DFT results

| formula | symmetry | system | functional | remark | result |
|---|---|---|---|---|---|
| reaction Mo(CH2CHCH2)Cp(CO)2* → Mo(cyclo[CCHCHCHCH])(CH2CHCH2)(CO)2* + H* on Mo(110) precovered with 4.6 O per nm² | - | slab cell with a surface area of 1.75 nm² | rev-vdW-DF2 | this method missed its lab check on clean surfaces' barriers; the barrier may be too high, as the path starts above the reactants' lowest state | energy barrier for the surface reaction from the adsorbed initial state 1.46 eV; change in transition-state energy from the clean surface, with both energies relative to the gas 0.91 eV |
| gas-phase dissociation MgPh2 → MgPh + Ph | - | - | ωB97M-V//ωB97X-D3(BJ) | not checked against measurements | BDE at 0 K 3.15 eV |
| aqueous conversion of [Cd(C2H8N2)(OH)(H2O)2]⁺ (distorted trigonal bipyramidal, singlet, ligand bound by 2 amine N) to [Cd(C2H8N2)(OH)(H2O)]⁺ (tetrahedral, singlet, ligand bound by 2 amine N) | - | balanced by liquid water; ligand, in any protonation state: ethylenediamine | PBE0-D3(BJ)/SMD//B3LYP-D4 with no outer waters | not checked against measurements | ΔG° at 25 °C -6.1 kJ mol⁻¹ |
| the reaction Zr(CH3)2Cp2* → Zr(CH3)Cp2* + CH3* on Si-terminated ZrSi2(021) (axes c < a < b) | - | - | harmonic transition-state theory on r2SCAN+rVV10//rev-vdW-DF2 | the same calculation in rev-vdW-DF2 missed its lab check on barriers; the saddle is mainly another motion than the bond's breaking | log10 k$_{fwd}$ (s⁻¹) at 200 °C 7.1; log10 k$_{fwd}$ (s⁻¹) at 300 °C 8.1; log10 k$_{fwd}$ (s⁻¹) at 400 °C 8.8; log10 of the reverse rate coefficient in s⁻¹ per surface site at 300 °C, for unit coverages of the reacting species -2.6; log10 of the reactive sticking probability at 300 °C 0.0 |
| a-InGaZnO (In:Ga:Zn = 1:2:1) | - | O atom (bonded to 1 In and 2 Ga; 3.87 Å from the defect) at interstitial H (charge -1; as a hydroxyl; nearest metals Ga at 2.2 Å, Zn at 2.4 Å, Zn at 2.5 Å, Ga at 2.5 Å and Zn at 2.6 Å) | r²SCAN | not checked against measurements; a learned potential made the glass; metals trap two of the electrons, and in HSE06 such forms are almost never as stable as charge +1; includes a lasting rearrangement of the glass; without the cell's charged background, about 0.2 eV higher per unit of positive charge; with the core hole its sign may differ | ΔE$_{B}$(O 1s, initial state) with respect to the pristine-film O average 0.31 eV; O 1s binding energy shift in the initial-state approximation, relative to the same atom without the defect 0.53 eV |
| Ir(hfac)(CO)2 adsorbed on Ir(111) precovered with 11.2 Al per nm² | - | 1.61 nm² cell, hfac: hexafluoroacetylacetonate | rev-vdW-DF2 | the surface itself rearranges; it may split as it lands; the search may have missed a lower arrangement of the layer | shortest Ir–Al bond length between adsorbate and surface 2.61 Å; shortest O–Al bond length between adsorbate and surface 1.84 Å; longest Ir–C bond in the adsorbed species 2.32 Å; longest C–O bond in the adsorbed species 1.47 Å; d$_{max}$(C-C) within the adsorbate 1.53 Å; longest C–F bond in the adsorbed species 1.38 Å |
| Nb adatom on Ni(100) | - | - | transition-state theory on r2SCAN+rVV10 with RPBE's prefactor | this method missed its lab check on barriers; the prefactor is assumed, and may be tenfold off | exchange frequency per pathway with a surface atom at 25 °C 7.5e-07 s⁻¹; exchange frequency per pathway with a surface atom at 100 °C 0.0041 s⁻¹; exchange frequency per pathway with a surface atom at 250 °C 75 s⁻¹; exchange frequency per pathway with a surface atom at 400 °C 17000 s⁻¹ |
| α-cristobalite SiO2(101) with 4.9 single silanols per nm² | - | reaction O-H* + Nb(OEt)5 → O-Nb(OEt)4* + EtOH (first ligand exchange), 1.63 nm² cell | HSE06-D3(BJ)//r2SCAN+rVV10 with a ωB97M-V cluster correction | not checked against measurements | adsorption energy E$_{ads}$ of the reactant (negative = exothermic) -1.61 eV; reaction energy with reactants and products at infinite separation -1.07 eV; ΔE (separated reactants → adsorbed products, before desorption) -2.06 eV; E$_{des}$ of the gas-phase product 0.98 eV |
| intermetallic AuAl$_{2}$ | Fm$\bar{3}$m | $\mathrm{Si_{Au}}$ | PBEsol on r2SCAN geometries | not checked against measurements | defect formation energy of dissolved Si, chemical potentials fixed by bulk Si and bulk Au 1.43 eV |
| a-InGaO (In:Ga = 3:1) | - | O atom (bonded to 2 In and 1 Ga; 3.26 Å from the defect) (the lower in coupling of 2 such) at two interstitial H from a split H2 (charge 0; as one H on metal and a hydroxyl; the metals nearest to either H are In at 1.9 Å, In at 2.4 Å, Ga at 2.4 Å, In at 2.5 Å and In at 2.9 Å) | HSE06 on r2SCAN geometries | such values missed their lab check; a learned potential made the glass | ¹⁷O C_Q 4.21 MHz |
| cubic Y2O3 | Ia-3 | Al on Y's site, on the Y site with 6 O neighbours at a mean 2.28 Å, net spin 0 μB at charge 0 and 1 μB at charge -1 | r²SCAN | such energies were too low in their lab check | vertical electron photoionization energy of the defect in charge state -1 1.38 eV |
| Si$_{4}$O$_{5}$N$_{2}$ (amorphous) | - | reaction Si-N + HBr → Si-Br + H-N of one molecule with one Si-N bond, one representative bond, length 1.73 Å, reacting Si center with 2 O and 2 N neighbors, departing N with 3 Si at 123° and 125° relative to the bond | r2SCAN+rVV10 | not checked against measurements; a learned potential made the glass | encounter complex energy relative to the infinitely separated molecule and glass 0.86 eV |